DFT results

With SevenNet-l3i5 (machine-learned potential), we obtain for In2Si2S5O [Cm] a lowest zone-centre optic mode frequency (negative when imaginary) of 44.61 cm^-1.

Calculations on ordered HgSnAs0.5Sb1.5 [C2] with LDA yield a density of states within about 0.2 eV of the Fermi energy of 0.046 states/eV per atom.

With LDA, we obtain for NO2 (nitrogen dioxide) [P-1] (external pressure of 6 GPa) a computed band gap of 2.07 eV.

With r²SCAN, we obtain for Na4TeO5 [I4] (+1% isotropic strain within the (110) plane) an energy relative to the unstrained structure of 0.876 meV per atom and an average in-plane stress (tensile positive) of 1.079 GPa.